DFT results

We ran r2SCAN meta-GGA on a chalcopyrite copper gallium disulfide(110) slab (I4̄2d) (11.3 Å thick film) and found that its average nearest-neighbor distance ⟨dNN⟩ is 2.251 Å and its distance between the top and bottom atomic planes of the slab is 10.08 Å. We ran DFT (PBEsol) on Fe3Co2 (I4/mmm) and found that its net magnetization is 2.3 μB/atom. We ran DFT (PBEsol) on Au5CuSn6 (R-3) and found that its mean atomic volume is 22 Å3/atom. We ran DFT (PBE) on a neutral gallium-on-ruthenium antisite defect in Ru₃Ga (P6₃/mmc) (24-atom cell, Ga-rich growth conditions) (remark: doubtful: it includes the strain energy of another functional's geometry) and found that its defect formation enthalpy ΔHf is -0.3 eV.